First-principles data

A Hf atom (in Cl3Hf; bonded to 3 Cl, and to 2 S of the surface) of the adsorbed product of the step S-H* + HfCl4 → S-HfCl3* + HCl on SH- and H-passivated Ge(100)-2×1 (one of each per dimer, SH lining one side of the row and H the other) (coverage 0.78 × 10¹⁴ cm⁻²) was studied in r2SCAN+rVV10 (remark: the product may have lower forms), where its shortest Hf-Cl bond distance equals 2.30 angstrom, its maximum Hf–Cl bond length equals 2.39 angstrom, its length of the shortest bond from hafnium to surface sulfur equals 2.42 angstrom, its maximum bond length r_max(Hf–S_surf) equals 2.69 angstrom and its vertical position with respect to the top non-H surface atom prior to adsorption equals 0.7 angstrom.